Simulation summary

## amorphous La49Si23Zr16Sc12 oxide
r2SCAN+rVV10 results
remark: a learned potential made the glass
Cahill-Pohl minimum thermal conductivity at 300 K: 0.88 W/(m K)
Cahill-Pohl minimum thermal conductivity at high temperature: 0.98 W/(m K)
longitudinal speed of sound: 5.18 km/s
transverse speed of sound: 2.62 km/s

## amorphous Ge37Si18Se45
r2SCAN+rVV10 results
remark: a learned potential made the glass; this method failed its lab check; its conductivities tend to be low
Allen-Feldman thermal conductivity (100 K): 0.172 W/(m K)
Allen-Feldman thermal conductivity (150 K): 0.187 W/(m K)
Allen-Feldman thermal conductivity (200 K): 0.193 W/(m K)
Allen-Feldman thermal conductivity (250 K): 0.197 W/(m K)
Allen-Feldman thermal conductivity (400 K): 0.201 W/(m K)
Allen-Feldman thermal conductivity (500 K): 0.202 W/(m K)

## amorphous W71Ni29
DFT (r2SCAN) results
remark: a learned potential made the glass; some cells are partly ordered; this method failed its lab check
total thermal conductivity at 300 K: 6.02 W/(m K)
electronic thermal conductivity at 300 K: 5.45 W/(m K)
vibrational thermal conductivity at 300 K: 0.57 W/(m K)

## amorphous Bi39Ta33Hf28 oxide
r2SCAN+rVV10 results
remark: a learned potential made the glass; this method failed its lab check; its conductivities tend to be low
Allen-Feldman thermal conductivity (100 K): 0.328 W/(m K)
Allen-Feldman thermal conductivity (150 K): 0.444 W/(m K)
Allen-Feldman thermal conductivity (200 K): 0.534 W/(m K)
Allen-Feldman thermal conductivity (250 K): 0.601 W/(m K)
Allen-Feldman thermal conductivity (400 K): 0.709 W/(m K)
Allen-Feldman thermal conductivity (500 K): 0.742 W/(m K)